Calculated properties

compound	space group	functional	remark	result
lithium indium oxide	R-3m	MACE-MPA-0+D3(BJ) (machine-learned potential)	-	GH 51.65 GPa; VRH Young's modulus 132.9 GPa; elastic stiffness constant C11 230.8 GPa; elastic stiffness constant C12 85.75 GPa; elastic stiffness constant C13 44.19 GPa; elastic stiffness constant C33 154.3 GPa
barium calcium cadmium antimonide (BaCaCdSb2)	Cmc21	PET-MAD-S 1.6 (machine-learned potential)	-	GH 24.24 GPa; VRH Young's modulus 59.25 GPa; polycrystalline Poisson's ratio ν (Hill average) 0.222; longitudinal acoustic velocity (polycrystalline average) 3.568 km/s; transverse sound velocity vt of the polycrystalline aggregate 2.132 km/s; ΘD (elastic) 218.5 K
intermetallic W3Rh	Immm	PET-OMat-S (machine-learned potential)	-	GH 93.00 GPa; VRH Young's modulus 250.3 GPa; polycrystalline Poisson's ratio ν (Hill average) 0.346; longitudinal acoustic velocity (polycrystalline average) 4.785 km/s; transverse sound velocity vt of the polycrystalline aggregate 2.323 km/s; ΘD (elastic) 309.9 K
aluminum niobate	F-43m	PET-OMat-S (machine-learned potential)	-	GH 21.00 GPa; VRH Young's modulus 58.51 GPa; elastic stiffness constant C11 109.1 GPa; elastic stiffness constant C12 82.52 GPa; elastic stiffness constant C44 28.54 GPa; polycrystalline Poisson's ratio ν (Hill average) 0.393
HfTiS4	Imma	DFT-PBEsol	-	GH 31.71 GPa; VRH Young's modulus 78.30 GPa; maximum zone-centre phonon frequency ω_max of the modelled cell 347.2 1/cm; polycrystalline Poisson's ratio ν (Hill average) 0.234; longitudinal acoustic velocity (polycrystalline average) 4.350 km/s; transverse sound velocity vt of the polycrystalline aggregate 2.562 km/s
HfNbC	Pmn21	PET-OMat-S (machine-learned potential)	doubtful: the cell is unstable against strain in DFT	GH 115.0 GPa; VRH Young's modulus 291.5 GPa; polycrystalline Poisson's ratio ν (Hill average) 0.268; longitudinal acoustic velocity (polycrystalline average) 5.959 km/s; transverse sound velocity vt of the polycrystalline aggregate 3.357 km/s; ΘD (elastic) 447.1 K
Al3As3Bi2In2	Imm2	PET-OMat-S (machine-learned potential)	-	GH 22.56 GPa; VRH Young's modulus 58.29 GPa; polycrystalline Poisson's ratio ν (Hill average) 0.292; longitudinal acoustic velocity (polycrystalline average) 3.788 km/s; transverse sound velocity vt of the polycrystalline aggregate 2.053 km/s; ΘD (elastic) 220.5 K
Ti4AsSiN2	P-6m2	PET-OMat-S (machine-learned potential)	-	GH 80.98 GPa; VRH Young's modulus 209.9 GPa; elastic stiffness constant C11 234.3 GPa; elastic stiffness constant C12 108.2 GPa; elastic stiffness constant C13 150.7 GPa; elastic stiffness constant C33 285.1 GPa
BaCoCu2O4	P4/mmm	CHGNet 0.3.0 (machine-learned potential)	-	GH 24.10 GPa; VRH Young's modulus 64.11 GPa; elastic stiffness constant C11 189.0 GPa; elastic stiffness constant C12 91.87 GPa; elastic stiffness constant C13 28.43 GPa; elastic stiffness constant C33 48.33 GPa
MgS2Se2Sn3	R-3m	PET-OMAD-S (machine-learned potential)	-	GH 22.94 GPa; VRH Young's modulus 60.71 GPa; elastic stiffness constant C11 80.80 GPa; elastic stiffness constant C12 34.23 GPa; elastic stiffness constant C13 51.31 GPa; elastic stiffness constant C33 85.60 GPa
ordered Sn0.2Ge0.8	Imma	PET-OMat-S (machine-learned potential)	-	GH 32.76 GPa; VRH Young's modulus 80.75 GPa; polycrystalline Poisson's ratio ν (Hill average) 0.233; HV (empirical estimate) 4.946 GPa; longitudinal acoustic velocity (polycrystalline average) 4.273 km/s; transverse sound velocity vt of the polycrystalline aggregate 2.522 km/s
intermetallic Sc3Au2Zn	P4/mmm	MACE-MPA-0 (machine-learned potential)	-	GH 40.11 GPa; VRH Young's modulus 102.5 GPa; elastic stiffness constant C11 113.7 GPa; elastic stiffness constant C12 60.26 GPa; elastic stiffness constant C13 57.77 GPa; elastic stiffness constant C33 113.8 GPa